formula	symmetry	case	functional	remark	result
MoSTe	Cm, #8	isolated sheet, 2 monolayers	rVV10	-	energy of cleavage 0.5 J m-2
VMn7N2	P4/mmm, #123	-	MACE-MPA-0 (machine-learned potential)	-	elastic stiffness coefficient c44 78.73 GPa
ScSbSeTe2	-	isolated sheet	HSEsol	-	calculated band gap E_g 1.1 eV
SrAuSi3	I4mm, #107	point defect N_i^{×}, 25-atom supercell, +0.75% in-plane biaxial strain, (001)-oriented in the ordered crystal's frame, pure-element reservoirs	r2SCAN+D3(BJ)	-	E_form -0.3 eV
In4Al2B2Sb3As5	Amm2, #38	-	SCAN	-	formation energy -0.1 eV atom⁻¹
InF3	R-3c, #167	point defect Sn_In, 1-in-8 replacement	MS2	doubtful	total magnetization of the cell 0.407 μ_B; maximum local spin moment 0.150 μ_B
(010) InGa4AlN6 surface	Cm, #8	d_slab = 14.7 Å	r2SCAN+D3(BJ)-ATM	-	CBM depth below vacuum 4.1 eV
(100) SnGeO4 surface	I-4m2, #119	d_slab = 3.9 Å	AM05	-	calculated E_g (direct) 2.330 eV
WMoSb2	P-6m2	(11-20) surface, 5.4 Å film	AM05	-	E_vac − E_F 4.2 eV
HfZrTi6N8	Amm2, #38	-	GGA-PBE	-	volume 10 Å3/atom
brucite MgH2O2	P-3m1	-	DFT-LDA	-	CBM effective mass 0.41 m0
Ca2H2ClBr	P4mm, #99	-	HSE	-	calculated largest spacing between adjacent energy levels near the Fermi level 5.260 eV; calculated occupied-unoccupied gap 5.260 eV
SnPtS2Se2	P3m1	V substituting for Sn, 1 in 4	PBE+D3(BJ)	-	energy of substitution -0.6 eV
Sn3Si3N8	P-6	Ga substituting for Si, 1 in 6	SevenNet-l3i5 (machine-learned potential)	-	energy of substitution 2.4 eV
In3Al3P2Sb4	P3m1	neutral In vacancy (next to 3 P and 1 Sb), 36-atom cell, from the pure elements	GGA-PBE	doubtful	E_form 3.2 eV
(0001) beta-Si3N4 surface	-	d_slab = 7.3 Å	GGA-PBEsol	-	nearest-neighbor distance averaged over all atoms 1.681 Å; slab thickness between the outermost nuclei 6.394 Å; shortest interatomic distance 1.609 Å
1T-HfS2	-	isolated sheet, 2 monolayers	DFT-LDA	-	CBM effective mass 0.42 m0
(10-11) Co2Ni2Cu surface	R-3m, #166	d_slab = 8.5 Å	EAM (force field)	-	surface energy γ 2.1 J m-2
Hf2ZrScSi2Ge2	Pm, #6	-	SevenNet-l3i5 (machine-learned potential)	-	ΔE_mix vs. Pmn21 HfZrSiGe and Pmn21 HfScSiGe 1.510 meV/atom
Ga3Te2Se	Cm	sheet, 1 layer	PBE+D3(BJ)	doubtful	CBM depth below vacuum 3.5 eV
TiTe2	R3m, #160	-	PBE+SOC	-	average band velocity magnitude at E_F 2.390 10⁵ m/s
Na2Ta2S5O	I4/mmm	-	SevenNet-l3i5 (machine-learned potential)	-	formation energy -1.1 eV atom⁻¹
(110) Mg2CdZnO4 surface	P4mm, #99	d_slab = 4.4 Å	GGA-PBE	-	CBM depth below vacuum 3.7 eV
2H-MoSe2	P63/mmc	W substituting for Mo, 1 in 8	r2SCAN+D3(BJ)	-	lattice constant a 3.302 Å; cell length c 13.01 Å; average of the 6 shortest interatomic distances from the doping site 2.526 Å; relative variation of the volume per atom 0.047 %
SnBiSbTe4	R3m, #160	-	rev-vdW-DF2	-	lattice constant a 4.407 Å; cell length c 41.67 Å; density 6.822 g/cc; nearest-neighbor distance averaged over all atoms 3.102 Å; average interlayer spacing 13.89 Å
Rb2CaZnBr6	Fm-3m	-	GGA-PBE	-	bulk modulus B 23 GPa
LiBiCl4	C2/m, #12	isolated sheet, layer count 1	r2SCAN+rVV10	doubtful: it includes the strain energy of another functional's geometry	formation energy -1.4 eV atom⁻¹
(11-20) Mg2Zn3S5 surface	R3m, #160	d_slab = 5.8 Å	GGA-PBEsol	-	calculated E_g (direct) 2.771 eV
Zr2O3Se	Pmm2, #25	vanadium substituting for Zr (next to 6 O), 1-in-8 replacement	GGA-PBE	-	energy of substitution 3.5 eV
Sc2SeTe2	-	isolated sheet	GGA-PBEsol	-	calculated band gap E_g 0.5 eV
Ti2Zn	-	(001) film, about 11 Å thick, with Hf for the outermost Ti	DFT-LDA	-	magnetic moment per atom 0.0 μ_B/atom
(11-20) Ga3As2Sb surface	P3m1, #156	d_slab = 8.2 Å	vdW-DF-cx	-	calculated band gap E_g 0.8 eV